DFT results

In6TeSe2S12 (I4/m, no. 87) / B3LYP (remark: doubtful: it includes the strain energy of another functional's geometry) / mixing energy relative to In2TeS4 and In2SeS4 in the I4/m structure: 3.484 meV/atom